Simulation summary

reaction Al(N(CH3)2)3* → Al(N(CH3)2)2* + N(CH3)2* on Al/Ni-terminated NiAl(110) precovered with 1.2 iPr-dad per nm², 1.64 nm² cell, iPr-dad: 1,4-diisopropyl-1,4-diazabutadiene by harmonic transition-state theory on optB88-vdW//rev-vdW-DF2 (remark: the same calculation in rev-vdW-DF2 missed its lab check on clean surfaces' barriers; may be too fast, as any rise to the separated fragments isn't counted) => log10 of the forward rate constant in s⁻¹ (200 °C) 3.0, log10 of the forward rate constant in s⁻¹ (300 °C) 4.8, log10 of the forward rate constant in s⁻¹ (400 °C) 6.0
CCHCC(a) → CCCC(a) + H(a) on RuAl(110)-Al/Ru by harmonic transition-state theory on optB88-vdW//rev-vdW-DF2 (remark: the same calculation in rev-vdW-DF2 missed its lab check on barriers) => log10 of the forward rate constant in s⁻¹ (200 °C) 2.0, log10 of the forward rate constant in s⁻¹ (300 °C) 3.9, log10 of the forward rate constant in s⁻¹ (400 °C) 5.3, log10 of the backward rate constant in s⁻¹ (300 °C, per site at unit coverages) 5.0
the reaction Ru(acac)2(CO)2* + O* → Ru(acac)(CO)2* + CH3C(O)2CHC(CH3)O* on Ru(10-15) precovered with 5.9 O per nm², 1.69 nm² cell, acac: acetylacetonate by harmonic transition-state theory on optB88-vdW//rev-vdW-DF2 (remark: the same calculation in rev-vdW-DF2 missed its lab check on clean surfaces' barriers; the layer rearranges into a higher form than its reference, and a lower one may exist; the barrier may be too high, as the path starts above the reactants' lowest state; the saddle has no imaginary mode on a rigid slab; the search may have missed a lower arrangement of the layer; DFT didn't follow the whole path; may be too fast, as any rise to the separated fragments isn't counted) => log10 of the forward rate constant in s⁻¹ (200 °C, per site at unit coverages) -11.2, log10 of the forward rate constant in s⁻¹ (300 °C, per site at unit coverages) -7.2, log10 of the forward rate constant in s⁻¹ (400 °C, per site at unit coverages) -4.3
reaction Ir(C2H4)2(acac)* + O* → Ir(C2H4)2* + CH3C(O)2CHC(CH3)O* on Ir(211) precovered with 7.7 O per nm², 1.82 nm² cell, acac: acetylacetonate by harmonic transition-state theory on RPBE//rev-vdW-DF2 (remark: the barrier may be too high, as the path starts above the reactants' lowest state; the path may rise further; only an estimate, as no saddle converged; may be too fast, as any rise to the separated fragments isn't counted) => log10 of the forward rate constant in s⁻¹ (200 °C, per site at unit coverages) -29.4, log10 of the forward rate constant in s⁻¹ (300 °C, per site at unit coverages) -22.3, log10 of the forward rate constant in s⁻¹ (400 °C, per site at unit coverages) -17.3
*Al(CH3)2Cl → *Al(CH3)Cl + *CH3 on the Al-terminated (10-11) facet of Ni2Al3 by harmonic transition-state theory on rev-vdW-DF2 (remark: this method missed its lab check on barriers) => log10 of the forward rate constant in s⁻¹ (200 °C) 10.4, log10 of the forward rate constant in s⁻¹ (300 °C) 10.8, log10 of the forward rate constant in s⁻¹ (400 °C) 11.1, log10 of the backward rate constant in s⁻¹ (300 °C, per site at unit coverages) 7.7, log10 of the reaction probability per collision from the gas (300 °C) 0.0
the reaction Al(EtCp)(CH3)* → Al(CH3)* + (EtCp)* on Al/Ir-terminated IrAl(110) by harmonic transition-state theory on RPBE//rev-vdW-DF2 (remark: an adsorbate's ring lies on the surface, and has nearly left its metal) => log10 of the forward rate constant in s⁻¹ (200 °C) 9.8, log10 of the forward rate constant in s⁻¹ (300 °C) 10.4, log10 of the forward rate constant in s⁻¹ (400 °C) 10.8
reaction AlH2(N(CH3)2)* → AlH(N(CH3)2)* + H* on Al/Cu-terminated η2-CuAl(001) (axes b < c < a) by harmonic transition-state theory on RPBE//rev-vdW-DF2 => log10 of the forward rate constant in s⁻¹ (200 °C) 5.9, log10 of the forward rate constant in s⁻¹ (300 °C) 7.1, log10 of the forward rate constant in s⁻¹ (400 °C) 8.0, log10 of the backward rate constant in s⁻¹ (300 °C, per site at unit coverages) 7.7, log10 of the reaction probability per collision from the gas (300 °C) 0.0
reaction SiBr3N(CH3)2* → N(CH3)2* + SiBr3* on Mo/Si-terminated tetragonal MoSi2(110) by harmonic transition-state theory on r2SCAN+rVV10//rev-vdW-DF2 (remark: the same calculation in rev-vdW-DF2 missed its lab check on barriers; an adsorbate has partly split; only an estimate, as no saddle converged) => log10 of the forward rate constant in s⁻¹ (200 °C) 1.1, log10 of the forward rate constant in s⁻¹ (300 °C) 3.2, log10 of the forward rate constant in s⁻¹ (400 °C) 4.7
the reaction CH3C(C)CH2* → CH3C(C)CH* + H* on Si-terminated Mo5Si3(110) by harmonic transition-state theory on r2SCAN+rVV10//rev-vdW-DF2 (remark: the same calculation in rev-vdW-DF2 missed its lab check on barriers) => log10 of the forward rate constant in s⁻¹ (200 °C) 0.8, log10 of the forward rate constant in s⁻¹ (300 °C) 3.1, log10 of the forward rate constant in s⁻¹ (400 °C) 4.7, log10 of the backward rate constant in s⁻¹ (300 °C, per site at unit coverages) 2.3
elementary step SiH2I2* → SiHI2* + H* on the Si termination of NiSi2(111) at 8.7 nm⁻² Cl precoverage, slab area 1.15 × 10⁻¹⁴ cm² per cell by harmonic transition-state theory on rev-vdW-DF2 (remark: this method missed its lab check on clean surfaces' barriers; the surface itself rearranges; the layer rearranges into a higher form than its reference, and a lower one may exist) => log10 of the forward rate constant in s⁻¹ (200 °C) -8.9, log10 of the forward rate constant in s⁻¹ (300 °C) -5.1, log10 of the forward rate constant in s⁻¹ (400 °C) -2.4, log10 of the reaction probability per collision from the gas (300 °C, if the layer doesn't block it) -19.1
dissociation of adsorbed SiHCl3 into SiHCl2* and Cl* on the Ru/Si-terminated (110) surface of CsCl-type RuSi at a Cl precoverage of 7.2 nm⁻², slab area 0.97 × 10⁻¹⁴ cm² per cell by harmonic transition-state theory on optB88-vdW//rev-vdW-DF2 (remark: the same calculation in rev-vdW-DF2 missed its lab check on clean surfaces' barriers; the surface itself rearranges; the layer rearranges into a higher form than its reference, and a lower one may exist; DFT didn't follow the whole path) => log10 of the forward rate constant in s⁻¹ (200 °C) -6.6, log10 of the forward rate constant in s⁻¹ (300 °C) -3.5, log10 of the forward rate constant in s⁻¹ (400 °C) -1.3, log10 of the reaction probability per collision from the gas (300 °C, if the layer doesn't block it) -15.3
reaction Cu(C2H5)* → Cu* + C2H5* on Al/Cu-terminated θ-CuAl2(101) by harmonic transition-state theory on RPBE//rev-vdW-DF2 => log10 of the forward rate constant in s⁻¹ (200 °C) 12.8, log10 of the forward rate constant in s⁻¹ (300 °C) 12.8, log10 of the forward rate constant in s⁻¹ (400 °C) 12.7, log10 of the backward rate constant in s⁻¹ (300 °C, per site at unit coverages) 9.5
reaction ZrI4* + AlI2* → AlI3* + ZrI3* on D0₂₃-structured ZrAl3(110) with Al termination by harmonic transition-state theory on RPBE//rev-vdW-DF2 (remark: only an estimate, as no saddle converged; further bonds break past the saddle) => log10 of the forward rate constant in s⁻¹ (200 °C, per site at unit coverages) 5.9, log10 of the forward rate constant in s⁻¹ (300 °C, per site at unit coverages) 7.1, log10 of the forward rate constant in s⁻¹ (400 °C, per site at unit coverages) 7.9, log10 of the backward rate constant in s⁻¹ (300 °C, per site at unit coverages) 8.7
reaction C6H6* → cyclo[CCHCHCHCHCH]* + H* on Si/Ti-terminated C54-TiSi2(131) (axes a < b < c) by harmonic transition-state theory on RPBE//rev-vdW-DF2 => log10 of the forward rate constant in s⁻¹ (200 °C) -2.2, log10 of the forward rate constant in s⁻¹ (300 °C) 0.4, log10 of the forward rate constant in s⁻¹ (400 °C) 2.2, log10 of the backward rate constant in s⁻¹ (300 °C, per site at unit coverages) 2.4, log10 of the reaction probability per collision from the gas (300 °C) -16.1
H2O(a) → OH(a) + H(a) on HfN(100)-Hf/N by harmonic transition-state theory on RPBE//rev-vdW-DF2 => log10 of the forward rate constant in s⁻¹ (200 °C) 8.7, log10 of the forward rate constant in s⁻¹ (300 °C) 9.3, log10 of the forward rate constant in s⁻¹ (400 °C) 9.6, log10 of the backward rate constant in s⁻¹ (300 °C, per site at unit coverages) -5.2, log10 of the reaction probability per collision from the gas (300 °C) -3.0
Si3H8* → SiH3SiH2SiH2* + H* step on Co/Si-terminated CoSi(100) carrying 1.3 preadsorbed N,N'-diisopropylacetamidinate (iPr-amd) ligands per nm², 1.56 nm² cell, iPr-amd: N,N'-diisopropylacetamidinate by harmonic transition-state theory on RPBE//rev-vdW-DF2 (remark: an adsorbate has partly split; an adsorbed state may be short-lived; it may split as it lands; no saddle, as the path falls straight to the products) => log10 of the forward rate constant in s⁻¹ (200 °C) 11.3, log10 of the forward rate constant in s⁻¹ (300 °C) 11.6, log10 of the forward rate constant in s⁻¹ (400 °C) 11.8
the reaction AlI3* → AlI2* + I* on Al/Sc-terminated Al3Sc(111) precovered with 2.5 (MeCp) per nm², 2.03 nm² cell by harmonic transition-state theory on optB88-vdW//rev-vdW-DF2 (remark: the same calculation in rev-vdW-DF2 missed its lab check on clean surfaces' barriers; the surface itself rearranges; it may split as it lands; may include a further rebuilding of the surface; may be too fast, as any rise to the separated fragments isn't counted) => log10 of the forward rate constant in s⁻¹ (200 °C) 11.6, log10 of the forward rate constant in s⁻¹ (300 °C) 11.7, log10 of the forward rate constant in s⁻¹ (400 °C) 11.8
N2O* → NO* + N* on Mo(110) already carrying 1.7 × 10¹⁴ C6H6/cm², slab area 1.75 × 10⁻¹⁴ cm² per cell by harmonic transition-state theory on r2SCAN+rVV10//rev-vdW-DF2 (remark: the same calculation in rev-vdW-DF2 missed its lab check on clean surfaces' barriers; an adsorbed state may be short-lived; it may split as it lands; the barrier may be too high, as the path starts above the reactants' lowest state; the layer rearranges into a higher form than its reference, and a lower one may exist; a lower path, on which other bonds change too, may exist) => log10 of the forward rate constant in s⁻¹ (200 °C) 4.6, log10 of the forward rate constant in s⁻¹ (300 °C) 6.1, log10 of the forward rate constant in s⁻¹ (400 °C) 7.2
reaction [CH3][N]1[SiH]2[N]([CH3])[C]12[CH3]* → cyclo[C(CH3)N(CH3)SiHN(CH3)]* on Ni/Si-terminated NiSi(010) (axes b < a < c) by harmonic transition-state theory on r2SCAN+rVV10//rev-vdW-DF2 (remark: the same calculation in rev-vdW-DF2 missed its lab check on barriers; a pose with a barely broken bond is lower; it probably has a faster way to split; an earlier saddle may be higher; further bonds break past the saddle) => log10 of the forward rate constant in s⁻¹ (200 °C) 13.0, log10 of the forward rate constant in s⁻¹ (300 °C) 13.1, log10 of the forward rate constant in s⁻¹ (400 °C) 13.1
SiH2I2* → SiH2I* + I* over Si-terminated CoSi2(111) in the presence of 1.3 iPr-amd per nm², 1.49 nm² cell, iPr-amd: N,N'-diisopropylacetamidinate by harmonic transition-state theory on r2SCAN+rVV10//rev-vdW-DF2 (remark: the same calculation in rev-vdW-DF2 missed its lab check on clean surfaces' barriers) => log10 of the forward rate constant in s⁻¹ (200 °C) 9.8, log10 of the forward rate constant in s⁻¹ (300 °C) 10.2, log10 of the forward rate constant in s⁻¹ (400 °C) 10.5, log10 of the backward rate constant in s⁻¹ (300 °C, per site at unit coverages) -4.9, log10 of the reaction probability per collision from the gas (300 °C, if the layer doesn't block it) -2.2
TaH3* → TaH2* + H* on the N-terminated ε-TaN(10-11) surface by harmonic transition-state theory on r2SCAN+rVV10//rev-vdW-DF2 (remark: the same calculation in rev-vdW-DF2 missed its lab check on barriers) => log10 of the forward rate constant in s⁻¹ (200 °C) 5.8, log10 of the forward rate constant in s⁻¹ (300 °C) 7.0, log10 of the forward rate constant in s⁻¹ (400 °C) 7.9, log10 of the backward rate constant in s⁻¹ (300 °C, per site at unit coverages) 5.6
ring cleavage of surface-bound cyclo[CCCHCHCH] to give the open-chain species CCHCHCHC* on Rh(100) by harmonic transition-state theory on RPBE//rev-vdW-DF2 => log10 of the forward rate constant in s⁻¹ (200 °C) 7.2, log10 of the forward rate constant in s⁻¹ (300 °C) 8.5, log10 of the forward rate constant in s⁻¹ (400 °C) 9.3, log10 of the backward rate constant in s⁻¹ (300 °C) 2.4
SiH2Cl2* scission to SiHCl2* + H* on Si-terminated IrSi (011) (axis convention b < a < c) precovered by 5.1 F nm⁻², slab area 1.57 × 10⁻¹⁴ cm² per cell by harmonic transition-state theory on r2SCAN+rVV10//rev-vdW-DF2 (remark: the same calculation in rev-vdW-DF2 missed its lab check on clean surfaces' barriers; it may split as it lands) => log10 of the forward rate constant in s⁻¹ (200 °C) 11.4, log10 of the forward rate constant in s⁻¹ (300 °C) 11.5, log10 of the forward rate constant in s⁻¹ (400 °C) 11.6
reaction CO* → C* + O* on Al/Co-terminated CoAl(110) precovered with 6.6 O per nm², slab area 0.91 × 10⁻¹⁴ cm² per cell by harmonic transition-state theory on RPBE//rev-vdW-DF2 (remark: the program warned about an electronic state) => log10 of the forward rate constant in s⁻¹ (200 °C) -7.5, log10 of the forward rate constant in s⁻¹ (300 °C) -4.1, log10 of the forward rate constant in s⁻¹ (400 °C) -1.7
elementary step SiCl3OH* → SiCl2OH* + Cl* on the Si termination of Mo3Si(110) at 11.8 nm⁻² O precoverage, slab area 1.35 × 10⁻¹⁴ cm² per cell by harmonic transition-state theory on rev-vdW-DF2 (remark: this method missed its lab check on clean surfaces' barriers; the surface itself rearranges; it may split as it lands; the layer has a lower arrangement that the search missed) => log10 of the forward rate constant in s⁻¹ (200 °C) -0.2, log10 of the forward rate constant in s⁻¹ (300 °C) 2.1, log10 of the forward rate constant in s⁻¹ (400 °C) 3.8
SiH2I2* scission to SiHI2* + H* on Si-terminated PtSi (011) (axis convention b < a < c) precovered by 17.7 Pt nm⁻², slab area 1.58 × 10⁻¹⁴ cm² per cell by harmonic transition-state theory on r2SCAN+rVV10//rev-vdW-DF2 (remark: the same calculation in rev-vdW-DF2 missed its lab check on clean surfaces' barriers; an adsorbed state may be short-lived; it may split as it lands; the saddle is mainly another motion than the bond's breaking) => log10 of the forward rate constant in s⁻¹ (200 °C) 12.3, log10 of the forward rate constant in s⁻¹ (300 °C) 12.4, log10 of the forward rate constant in s⁻¹ (400 °C) 12.4
the reaction WBr5* → WBr4* + Br* on Si-terminated tetragonal WSi2(112) precovered with 5.6 I per nm², 1.24 nm² cell by harmonic transition-state theory on optB88-vdW//rev-vdW-DF2 (remark: the same calculation in rev-vdW-DF2 missed its lab check on clean surfaces' barriers; the surface itself rearranges; the layer has a lower arrangement that the search missed; the layer rearranges into a higher form than its reference, and a lower one may exist; may include a further rebuilding of the surface; may be too fast, as any rise to the separated fragments isn't counted) => log10 of the forward rate constant in s⁻¹ (200 °C) 7.4, log10 of the forward rate constant in s⁻¹ (300 °C) 8.2, log10 of the forward rate constant in s⁻¹ (400 °C) 8.8
SiIN(CH3)2* dissociation into N(CH3)2* + SiI* on the silicon-terminated (210) surface of HfSi (b < c < a setting) by harmonic transition-state theory on RPBE//rev-vdW-DF2 => log10 of the forward rate constant in s⁻¹ (200 °C) 5.7, log10 of the forward rate constant in s⁻¹ (300 °C) 7.1, log10 of the forward rate constant in s⁻¹ (400 °C) 8.1, log10 of the backward rate constant in s⁻¹ (300 °C, per site at unit coverages) 7.6
reaction Pt(cod)* → Pt(cyclo[CH2CH2CHCHCH2CHCHCH])* + H* on Pt(111), cod: 1,5-cyclooctadiene by harmonic transition-state theory on rev-vdW-DF2 (remark: this method missed its lab check on barriers) => log10 of the forward rate constant in s⁻¹ (200 °C) 2.6, log10 of the forward rate constant in s⁻¹ (300 °C) 4.4, log10 of the forward rate constant in s⁻¹ (400 °C) 5.7, log10 of the backward rate constant in s⁻¹ (300 °C, per site at unit coverages) 6.2